Crystal, System, Method, Remark, Result
"crystalline NbZn/ZrO2 gate stack, with 7 interfacial O atoms per nm²", -, r2SCAN with HSE06 band edges, a learned potential made the glass; doubtful, hole barrier 3.838 eV
"Ge(100) with a MgGeAs2(001) overlayer, lattice match 3", -, r2SCAN+rVV10 with HSE06 band edges, this method missed its lab check, valence offset (film less substrate) -0.54 eV; conduction offset (film less substrate) 0.30 eV
TiSi2(111) (Fddd)/Ti2N(111) interface, -, r2SCAN+rVV10, -, work of separation 3.33 J/m²; shortest distance across 1.91 Å; contact potential 0.19 eV
Au(111) coating on VC(110), -, r2SCAN+rVV10, -, spacing 2.12 Å
Cd3Rh/HfO2 gate stack, -, r2SCAN with HSE06 band edges, a learned potential made the glass; doubtful, hole barrier 4.053 eV
SrNbO3(010)/cubic GeTe(100) interface, -, r2SCAN+rVV10, this method failed a lab check: work of separation, work of separation 1.04 J/m²
Y0.8Sr0.2O1.02N0.25 on GaN, -, r2SCAN with hybrid band edges, a learned potential made the glass; this method failed a lab check: barrier for electrons, electron barrier 0.687 eV
Mn solute in Ag, -, r2SCAN, -, slope of the stacking-fault energy 0.123 mJ/m² per at.%; stacking-fault energy of the pure metal 18.212 mJ/m²; volume added per dissolved atom -1.142 Å³
CsH(100) with a SrIn2O4(001) overlayer, -, r2SCAN+rVV10 with HSE06 band edges, -, valence offset (film less substrate) -1.20 eV; conduction offset (film less substrate) -0.93 eV
Ta2C(01-11) on a tetragonal GeO2(100) substrate, -, r2SCAN+rVV10 with HSE06 band edges, this method failed a lab check: a barrier's change between two metals on one substrate, electron barrier 0.16 eV; hole barrier 3.59 eV
BaWO4(101) with a SnO2(101) overlayer, -, r2SCAN+rVV10 with HSE06 band edges, -, valence offset (film less substrate) 0.26 eV; conduction offset (film less substrate) -3.10 eV
V2C in contact with GaAs(001), -, r2SCAN, -, interface energy 1.56 J/m²
Ga_Si at the C49-TiSi2(021)/Si(110) interface, 1.19 × 10¹⁴ atoms per square centimeter, r2SCAN, the contact is strongly strained; the reference site may not be converged; an idealized interface; this method failed its lab check, segregation energy (from the interior of Si) -0.98 eV; segregation energy (from the interior of C49-TiSi2) -0.24 eV; partition energy (inside C49-TiSi2 less inside Si) -0.75 eV
"SrZrO3/LaScO3 interface, coherently strained to (001)-oriented LaScO3", -, a dielectric-dependent hybrid + SOC, this method failed a lab check: barrier for electrons, electron barrier from the first layer into the second 0.803 eV
Ni3Se2(01-12)/GeSb2Te4(0001) interface, -, r2SCAN+rVV10, this method failed a lab check: work of separation, work of separation 0.23 J/m²
YAg(100)/LiCoO2(10-14) interface, -, r2SCAN+rVV10, -, shortest distance across 2.17 Å; interface dipole 0.05 eV